Simulation summary

rhombohedral CaNd$_{3}$Sc$_{4}$Te$_{8}$ in R$\bar{3}$m; r2SCAN; second-largest principal plasma energy ħω_p as a fraction of the largest 0.93; solar-weighted absorptance of a planar surface 52 %; light transmittance τ$_{v}$ of a layer of thickness 10 nm under daylight illumination 82 %; plasmonic quality factor −ε$_{1}$/ε$_{2}$ at 633 nm 0.02; reflectance (633 nm) 23 %; difference in reflectivity between polarization directions at a wavelength of 633 nm 9 points
Ba15O14 in R-3m; r2SCAN; second-largest principal plasma energy ħω_p as a fraction of the largest 1; solar-weighted absorptance of a planar surface 88 %; plasmonic quality factor −ε$_{1}$/ε$_{2}$ at 1550 nm 0.00; reflectance (1550 nm) 18 %; difference in reflectivity between polarization directions at a wavelength of 1550 nm 7 points
CsBaTaWO6 in F-43m; r2SCAN; second-largest principal plasma energy ħω_p as a fraction of the largest 1; solar-weighted absorptance of a planar surface 53 %; light transmittance τ$_{v}$ of a layer of thickness 200 nm under daylight illumination 11 %; plasmonic quality factor −ε$_{1}$/ε$_{2}$ at 555 nm 0.00; reflectance (555 nm) 7 %
cubic AlC$_{4}$Hf$_{12}$Mg$_{3}$N$_{12}$ in Im$\bar{3}$m; r2SCAN; second-largest principal plasma energy ħω_p as a fraction of the largest 1; solar-weighted absorptance of a planar surface 52 %; light transmittance τ$_{v}$ of a layer of thickness 200 nm under daylight illumination 3 %; plasmonic quality factor −ε$_{1}$/ε$_{2}$ at 555 nm 0.00; reflectance (555 nm) 12 %; difference in reflectivity between polarization directions at a wavelength of 555 nm 0 points
trigonal Mg$_{4}$N$_{9}$Ta$_{3}$Ti$_{2}$ in P$\bar{3}$m1; r2SCAN; second-largest principal plasma energy ħω_p as a fraction of the largest 1; solar-weighted absorptance of a planar surface 53 %; light transmittance τ$_{v}$ of a layer of thickness 200 nm under daylight illumination 4 %; plasmonic quality factor −ε$_{1}$/ε$_{2}$ at 555 nm 0.00; reflectance (555 nm) 17 %; difference in reflectivity between polarization directions at a wavelength of 555 nm 2 points
Ba3Ag8 in P-6m2; r2SCAN; second-largest principal plasma energy ħω_p as a fraction of the largest 1; solar-weighted absorptance of a planar surface 38 %; plasmonic quality factor −ε$_{1}$/ε$_{2}$ at 1064 nm 0.87; reflectance (1064 nm) 71 %; difference in reflectivity between polarization directions at a wavelength of 1064 nm 24 points
Cu2HgSnSe2S2 in C2; r2SCAN (remark: only rough, in a semimetal); second-largest principal plasma energy ħω_p as a fraction of the largest 0.84
Ca2Sc4SiSe5 in P2/m; r2SCAN; second-largest principal plasma energy ħω_p as a fraction of the largest 0.94; solar-weighted absorptance of a planar surface 66 %; light transmittance τ$_{v}$ of a layer of thickness 200 nm under daylight illumination 0.00 %; plasmonic quality factor −ε$_{1}$/ε$_{2}$ at 555 nm 0.00; reflectance (555 nm) 25 %; difference in reflectivity between polarization directions at a wavelength of 555 nm 10 points
ZnAl in I41md; r2SCAN; second-largest principal plasma energy ħω_p as a fraction of the largest 1; solar-weighted absorptance of a planar surface 20 %; light transmittance τ$_{v}$ of a layer of thickness 10 nm under daylight illumination 7 %; plasmonic quality factor −ε$_{1}$/ε$_{2}$ at 633 nm 0.33; reflectance (633 nm) 71 %; difference in reflectivity between polarization directions at a wavelength of 633 nm 13 points
orthorhombic Bi$_{8}$SeSn in Imm2; r2SCAN+rVV10; second-largest principal plasma energy ħω_p as a fraction of the largest 0.42; solar-weighted absorptance of a planar surface 26 %; light transmittance τ$_{v}$ of a layer of thickness 10 nm under daylight illumination 12 %; plasmonic quality factor −ε$_{1}$/ε$_{2}$ at 633 nm 0.56; reflectance (633 nm) 77 %; difference in reflectivity between polarization directions at a wavelength of 633 nm 12 points
Mg7Si2B10 in P-6m2; r2SCAN; second-largest principal plasma energy ħω_p as a fraction of the largest 1; solar-weighted absorptance of a planar surface 30 %; light transmittance τ$_{v}$ of a layer of thickness 10 nm under daylight illumination 47 %; plasmonic quality factor −ε$_{1}$/ε$_{2}$ at 633 nm 1.51; reflectance (633 nm) 70 %; difference in reflectivity between polarization directions at a wavelength of 633 nm 25 points
trigonal B$_{2}$N$_{6}$Zr$_{7}$ in P$\bar{3}$m1; r2SCAN; second-largest principal plasma energy ħω_p as a fraction of the largest 1; solar-weighted absorptance of a planar surface 25 %; light transmittance τ$_{v}$ of a layer of thickness 10 nm under daylight illumination 59 %; plasmonic quality factor −ε$_{1}$/ε$_{2}$ at 633 nm 2.60; reflectance (633 nm) 81 %; difference in reflectivity between polarization directions at a wavelength of 633 nm 10 points
orthorhombic GeHf$_{3}$N in Cmcm; r2SCAN; second-largest principal plasma energy ħω_p as a fraction of the largest 0.65; solar-weighted absorptance of a planar surface 47 %; light transmittance τ$_{v}$ of a layer of thickness 10 nm under daylight illumination 29 %; plasmonic quality factor −ε$_{1}$/ε$_{2}$ at 800 nm 0.00; reflectance (800 nm) 54 %; difference in reflectivity between polarization directions at a wavelength of 800 nm 4 points
Ta3As2 in I4/mmm; r2SCAN+rVV10; second-largest principal plasma energy ħω_p as a fraction of the largest 1; solar-weighted absorptance of a planar surface 45 %; light transmittance τ$_{v}$ of a layer of thickness 10 nm under daylight illumination 18 %; plasmonic quality factor −ε$_{1}$/ε$_{2}$ at 633 nm 0.00; reflectance (633 nm) 54 %; difference in reflectivity between polarization directions at a wavelength of 633 nm 7 points
cubic C$_{3}$Sr$_{2}$ in I$\bar{4}$3d; r2SCAN (remark: only rough, in a semimetal); second-largest principal plasma energy ħω_p as a fraction of the largest 1
tetragonal Be$_{2}$CoFe in I4/mmm; r2SCAN; second-largest principal plasma energy ħω_p as a fraction of the largest 1; solar-weighted absorptance of a planar surface 39 %; light transmittance τ$_{v}$ of a layer of thickness 10 nm under daylight illumination 22 %; plasmonic quality factor −ε$_{1}$/ε$_{2}$ at 555 nm 0.21; reflectance (555 nm) 56 %; difference in reflectivity between polarization directions at a wavelength of 555 nm 9 points
rhombohedral LaPt$_{2}$Sr$_{7}$ in R$\bar{3}$m; r2SCAN; second-largest principal plasma energy ħω_p as a fraction of the largest 1; solar-weighted absorptance of a planar surface 46 %; light transmittance τ$_{v}$ of a layer of thickness 10 nm under daylight illumination 54 %; plasmonic quality factor −ε$_{1}$/ε$_{2}$ at 633 nm 0.64; reflectance (633 nm) 56 %; difference in reflectivity between polarization directions at a wavelength of 633 nm 2 points
hexagonal S$_{2}$TaTl$_{3}$ in P$\bar{6}$m2; r2SCAN+rVV10; second-largest principal plasma energy ħω_p as a fraction of the largest 1; solar-weighted absorptance of a planar surface 36 %; light transmittance τ$_{v}$ of a layer of thickness 10 nm under daylight illumination 42 %; plasmonic quality factor −ε$_{1}$/ε$_{2}$ at 633 nm 0.73; reflectance (633 nm) 66 %; difference in reflectivity between polarization directions at a wavelength of 633 nm 12 points
Ni2OsIr2 in C2/m; r2SCAN; second-largest principal plasma energy ħω_p as a fraction of the largest 0.88; solar-weighted absorptance of a planar surface 27 %; light transmittance τ$_{v}$ of a layer of thickness 10 nm under daylight illumination 7 %; plasmonic quality factor −ε$_{1}$/ε$_{2}$ at 633 nm 0.20; reflectance (633 nm) 71 %; difference in reflectivity between polarization directions at a wavelength of 633 nm 4 points
tetragonal ordered Sn$_{0.75}$Ge$_{0.25}$ in P$\bar{4}$m2; r2SCAN+rVV10 (remark: only rough, in a semimetal); second-largest principal plasma energy ħω_p as a fraction of the largest 1
Zr4Mo in C2/m; r2SCAN; second-largest principal plasma energy ħω_p as a fraction of the largest 0.74; solar-weighted absorptance of a planar surface 36 %; light transmittance τ$_{v}$ of a layer of thickness 10 nm under daylight illumination 23 %; plasmonic quality factor −ε$_{1}$/ε$_{2}$ at 633 nm 0.29; reflectance (633 nm) 61 %; difference in reflectivity between polarization directions at a wavelength of 633 nm 6 points
orthorhombic Li$_{2}$Si in Pnma; r2SCAN; second-largest principal plasma energy ħω_p as a fraction of the largest 0.58; solar-weighted absorptance of a planar surface 49 %; light transmittance τ$_{v}$ of a layer of thickness 10 nm under daylight illumination 44 %; plasmonic quality factor −ε$_{1}$/ε$_{2}$ at 532 nm 0.00; reflectance (532 nm) 44 %; difference in reflectivity between polarization directions at a wavelength of 532 nm 48 points
tetragonal AgAlBaCuSe$_{4}$ in I$\bar{4}$, wavelength: 1064, thickness: 10; r2SCAN+rVV10 (remark: only rough, in a semimetal); second-largest principal plasma energy ħω_p as a fraction of the largest 0.83
tetragonal CoGa$_{2}$ in P4/mmm; r2SCAN; second-largest principal plasma energy ħω_p as a fraction of the largest 1; solar-weighted absorptance of a planar surface 49 %; light transmittance τ$_{v}$ of a layer of thickness 10 nm under daylight illumination 46 %; plasmonic quality factor −ε$_{1}$/ε$_{2}$ at 555 nm 0.00; reflectance (555 nm) 37 %; difference in reflectivity between polarization directions at a wavelength of 555 nm 8 points